Calculated properties

| Crystal | Space group | Functional | Minimum distance from Sc to its nearest neighbors [Å] | Longest Sc–X distance (X = first-shell neighbor) [Å] |
|---|---|---|---|---|
| O7 Sc1 Si2 Y1 | C2, No. 5 | DFT (PBE) | 2.124 | 2.164 |